[MS2] TiWTc2 in Fm-3m: density = 12.03 g/cm³, states at Fermi level = 0.28 per eV per atom
[DFT-r2SCAN] Ag2CuSbS4(102) slab in I-42m: surface energy = 0.3 J/m²